DFT results

We ran ωB97M-V/SMD//B3LYP-D4 with no outer waters on the uncharged aqueous species [WO(C2H3O2)(OH)2(H2O)2] (distorted octahedral, doublet, ligand bound by 1 carboxyl O; ligand, in any protonation state: acetate) and found that its highest occupied molecular orbital (HOMO) energy is -8.029 eV, its LUMO level (possibly a diffuse orbital) is 0.608 eV, its solvation free energy (continuum model) is -158.4 kJ/mol and its μ is 11.22 D.
When aqueous [Pb(CH2N5)(OH)(H2O)3] (roughly square pyramidal, singlet, ligand bound by 1 ring N; ligand, in any protonation state: 5-aminotetrazolate) is calculated with ωB97M-V/SMD//B3LYP-D4 with no outer waters, the highest occupied molecular orbital (HOMO) energy is -8.712 eV, the LUMO level (possibly a diffuse orbital) is 0.717 eV, the solvation free energy (continuum model) is -182.4 kJ/mol and the μ is 12.81 D.
When the monocation [Ca(C6H5O2)(H2O)5]⁺ in water solution (pentagonal bipyramidal, singlet, ligand bound by 1 phenolic O and 1 phenolic OH, protonated at coordinated phenolic O; ligand, in any protonation state: catecholate) is calculated with ωB97M-V/SMD//B3LYP-D4 with no outer waters, the highest occupied molecular orbital (HOMO) energy is -7.622 eV, the LUMO level (possibly a diffuse orbital) is 0.404 eV, the solvation free energy (continuum model) is -327.1 kJ/mol and the dipole moment relative to the centre of mass is 17.72 D.
We ran ωB97M-V/SMD//B3LYP-D4 with no outer waters on aqueous [Ba(C3H2O4)(H2O)8] (tricapped trigonal prismatic, singlet, ligand bound by 1 carboxyl O; ligand, in any protonation state: malonate) and found that its highest occupied molecular orbital (HOMO) energy is -9.513 eV, its LUMO level (possibly a diffuse orbital) is 0.308 eV, its solvation free energy (continuum model) is -409.4 kJ/mol and its μ is 38.40 D.
We ran ωB97M-V/SMD//B3LYP-D4 with no outer waters on the uncharged aqueous species [ScCl2(OH)(H2O)3] (distorted octahedral, singlet) and found that its highest occupied molecular orbital (HOMO) energy is -9.978 eV, its LUMO level (possibly a diffuse orbital) is 0.461 eV, its solvation free energy (continuum model) is -227.1 kJ/mol and its μ is 19.57 D.
We ran ωB97M-V/SMD//B3LYP-D4 with no outer waters on aqueous [As(C3H2O4)(OH)2]⁻ (seesaw, singlet, ligand bound by 2 carboxyl O; ligand, in any protonation state: malonate) and found that its highest occupied molecular orbital (HOMO) energy is -9.569 eV, its LUMO level (possibly a diffuse orbital) is 1.051 eV, its solvation free energy (continuum model) is -266.3 kJ/mol and its dipole moment relative to the centre of mass is 9.12 D.
We ran ωB97M-V/SMD//B3LYP-D4 with no outer waters on the monocation [Zn(C6H12NO4)(H2O)2]⁺ in water solution (distorted octahedral, singlet, ligand bound by 2 alcohol OH, 1 amine N and 1 carboxyl O, protonated at coordinated alcohol O ×2; ligand, in any protonation state: bicinate) and found that its highest occupied molecular orbital (HOMO) energy is -9.640 eV, its LUMO level (possibly a diffuse orbital) is 0.458 eV, its solvation free energy (continuum model) is -369.1 kJ/mol and its dipole moment relative to the centre of mass is 15.06 D.
We ran ωB97M-V/SMD//B3LYP-D4 with no outer waters on aqueous [Ba(C2O4)(OH)(H2O)6]⁻ (distorted dodecahedral, singlet, ligand bound by 1 carboxyl O; ligand, in any protonation state: oxalate) and found that its highest occupied molecular orbital (HOMO) energy is -9.181 eV, its LUMO level (possibly a diffuse orbital) is 0.411 eV, its solvation free energy (continuum model) is -419.9 kJ/mol and its dipole moment relative to the centre of mass is 24.23 D.
When aqueous [Fe(H3SiO4)(OH)(H2O)4] (octahedral, quintet, ligand bound by 1 O, protonated at O ×3; ligand, in any protonation state: silicate) is calculated with ωB97M-V/SMD//B3LYP-D4 with no outer waters, the highest occupied molecular orbital (HOMO) energy is -8.014 eV, the LUMO level (possibly a diffuse orbital) is 0.481 eV, the solvation free energy (continuum model) is -225.3 kJ/mol and the μ is 16.22 D.
We ran ωB97M-V/SMD//B3LYP-D4 with no outer waters on [Au(C2H3N3)2(H2O)2]³⁺ in aqueous solution (square planar, singlet, ligand bound by 2 ring N, protonated at ring N ×2; ligand, in any protonation state: 1,2,4-triazole) and found that its highest occupied molecular orbital (HOMO) energy is -11.382 eV, its LUMO level (possibly a diffuse orbital) is -2.387 eV, its solvation free energy (continuum model) is -1693.6 kJ/mol and its dipole moment relative to the centre of mass is 6.21 D.
We ran ωB97M-V/SMD//B3LYP-D4 with no outer waters on the aqueous species Ag(C2H4NO2)(OH)⁻ (linear, singlet, ligand bound by 1 amine N; ligand, in any protonation state: glycinate) and found that its highest occupied molecular orbital (HOMO) energy is -9.112 eV, its LUMO level (possibly a diffuse orbital) is 0.830 eV, its solvation free energy (continuum model) is -328.8 kJ/mol and its dipole moment relative to the centre of mass is 14.86 D.
We ran ωB97M-V/SMD//B3LYP-D4 with no outer waters on the uncharged aqueous species [Sn(C2H4NO2)2] (distorted pyramidal, with the ion at the apex, singlet, ligand bound by 2 amine N and 2 carboxyl O; ligand, in any protonation state: glycinate) and found that its highest occupied molecular orbital (HOMO) energy is -8.917 eV, its LUMO level (possibly a diffuse orbital) is 0.835 eV, its solvation free energy (continuum model) is -140.3 kJ/mol and its μ is 10.98 D.
We ran ωB97M-V/SMD//B3LYP-D4 with no outer waters on the monocation [Cd(C3H3O4)(H2O)5]⁺ in water solution (octahedral, singlet, ligand bound by 1 carboxyl O, protonated at carboxyl O; ligand, in any protonation state: malonate) and found that its highest occupied molecular orbital (HOMO) energy is -10.371 eV, its LUMO level (possibly a diffuse orbital) is 0.309 eV, its solvation free energy (continuum model) is -433.1 kJ/mol and its dipole moment relative to the centre of mass is 25.15 D.
When aqueous [Mn(H3SiO4)(H2O)5]²⁺ (octahedral, quintet, ligand bound by 1 O, protonated at O ×3; ligand, in any protonation state: silicate) is calculated with ωB97M-V/SMD//B3LYP-D4 with no outer waters, the highest occupied molecular orbital (HOMO) energy is -11.117 eV, the LUMO level (possibly a diffuse orbital) is -1.884 eV, the solvation free energy (continuum model) is -921.1 kJ/mol and the dipole moment relative to the centre of mass is 14.88 D.
We ran ωB97M-V/SMD//B3LYP-D4 with no outer waters on the aqueous species Sc(SO4)2(H2O)4⁻ (pentagonal bipyramidal, singlet, ligand bound by 3 sulfuryl O; ligand, in any protonation state: sulfate) and found that its highest occupied molecular orbital (HOMO) energy is -10.059 eV, its LUMO level (possibly a diffuse orbital) is 0.528 eV, its solvation free energy (continuum model) is -484.6 kJ/mol and its dipole moment relative to the centre of mass is 24.58 D.
We ran ωB97M-V/SMD//B3LYP-D4 with no outer waters on the [TiF2(OH)3(H2O)]²⁻ anion in water (octahedral, doublet) and found that its highest occupied molecular orbital (HOMO) energy is -6.434 eV, its LUMO level (possibly a diffuse orbital) is 0.804 eV, its solvation free energy (continuum model) is -999.4 kJ/mol and its dipole moment relative to the centre of mass is 12.19 D.